First-principles data

AlSb in F-43m, coherent twin boundary on (111), a rotation twin / r2SCAN with an RPA correction (remark: not checked against measurements) / fault energy 12.8 mJ/m²